DFT results

Ga₂Nb₃Ti, (010)-oriented film, film thickness ~13 Å, plane indexed on the ordered lattice by PBEsol -> work function 4.32 eV
KRbSe₅ (Cm, monoclinic) by PBEsol -> computed widest gap near the Fermi level 0.593 eV, computed gap between filled and empty levels 0.593 eV
V₂Ti₃N₄ (001) surface (C2/m, monoclinic), 6.2 Å thick film by PBEsol -> surface energy 2.56 J/m²
Sn₃InAg₁₂ (P4/mmm, tetragonal), neutral missing tin atom (VSn) (site 1 of 2), 32-atom supercell by SCAN (remark: doubtful) -> density of states within about 0.4 eV of the Fermi level 0.317 states/eV per atom